First-principles data

| Crystal | Symmetry | System | Method | Remark | Result |
|---|---|---|---|---|---|
| rhombohedral Pd3 Sc2 Sn2 | No. 160 | (112̄0) surface plane, 9.1 Å thin film | HISS | - | WF 4.0 eV |
| tetragonal Br10 Cs4 Ir1 Rh1 | No. 139 | - | PET-OMat-S (machine-learned potential) | - | highest zone-center phonon frequency of the computed cell 217.1 cm-1 |
| tetragonal Ba1 O12 Sn4 Sr1 Ti2 | No. 107 | - | HSE06 | - | theoretical band-gap energy 2.4 eV |
| tetragonal Ge1 Ni1 Pd1 | No. 129 | Mo at the Pd position (MoPd), doped with 12.5% molybdenum | r2SCAN | - | density of electronic states g(E) within roughly 0.4 eV on either side of the Fermi level 0.377 states/eV per atom |
| hexagonal Ni5 Si1 | No. 189 | (101̄0) surface plane, 3.7 Å thin film | r2SCAN | - | WF 4.2 eV |
| triclinic Ga2 Mg5 Rh4 | No. 2 | neutral Ga vacancy (VGa), 33-atom host supercell, chemical potentials taken from the elemental phases | HSE06 | doubtful: it includes the strain energy of another functional's geometry | defect formation enthalpy ΔHf 3.0 eV |
| monoclinic Fe1 Mn2 | No. 12 | (100) surface plane, 8.6 Å thin film | r2SCAN | doubtful: it includes the strain energy of another functional's geometry | surface energy γ 2.0 J/m² |
| rhombohedral Hf1 N2 Y1 | No. 166 | - | PBEsol | - | bulk modulus B 225 GPa |
| beta-NiB₄O₇ | - | Ge at the B position (GeB) (site 2 of 2), doped with 12.5% germanium | WC | - | net μ_spin per cell 3 μB; highest spin moment of any atom 1.348 μB |
| monoclinic Mo1 S8 W1 Zr2 | No. 6 | Nb at the Zr position (NbZr) (site 2 of 2), 1 in every 8 substituted | r2SCAN+D3(BJ) | - | substitutional energy 0.6 eV |
| CeNi9Si2 | I41/amd | neutral Ni vacancy (12-fold site), 24-atom cell | r2SCAN | - | density of electronic states g(E) within roughly 0.4 eV on either side of the Fermi level 1.139 states/eV per atom |
| Pb6S5Te | P2/m | - | LDA | - | ΔEf -0.6 eV per atom |
| rhombohedral Hf1 Mg1 O3 | No. 148 | - | r2SCAN | - | a 5.303 Å; c lattice constant 14.11 Å |
| stannite Cu₂HgSnSe₄ | No. 121 | Mn at the Cu position (MnCu), 1 in every 8 substituted | r2SCAN+rVV10 | - | substitutional energy -0.6 eV |
| triclinic Bi4 In3 O12 Y1 | No. 1 | - | r2SCAN | - | mean interatomic distance between yttrium and its 6 nearest neighbouring atoms 2.265 Å |
| rhombohedral Br6 Li1 Na1 Sn2 | No. 146 | Sb at the Sn position (SbSn) (site 1 of 2), 1 in every 6 substituted | r2SCAN | - | a 7.434 Å; c lattice constant 20.30 Å; average nearest-neighbor distance at the 6-coordinate dopant site 3.072 Å; lattice volume change on a per-atom basis -0.280 % |